Calculated properties

When the water-solvated [Ti(NH2O)(OH)3(H2O)] complex (roughly octahedral, singlet, ligand bound by 1 O on N and 1 amine N; ligand, in any protonation state: hydroxylamine) is calculated with B3LYP-D4/C-PCM with no outer waters, the bond length from Ti to the ligand's O on N is 1.905 Å, the Ti-N(amino) bond length is 2.111 Å, the shortest Ti–O(hydroxo) bond distance is 1.836 Å, the longest Ti–OH bond length is 1.860 Å and the Ti–O distance to the aqua ligand is 2.581 Å.